Calculated properties

## ordered CsCl₀.₂₅Br₀.₇₅ (Cmmm)
HSE06@PBE results
computed bandgap: 5.44 eV

## CsKHfF₆ (P3m1), +2.4% (0001) biaxial strain
GW (G0W0 from PBEsol) results
computed bandgap: 10.51 eV

## HfZr₂VO₈ (Amm2)
HSE results
magnetic moment: 0.08 Bohr magnetons per atom

## TiNbCo₆ (P6̄m2)
optB86b-vdW results
density of states N(E) averaged over approximately EF ± 0.2 eV: 1.135 states/eV per atom
maximum local spin moment: 0.000 μB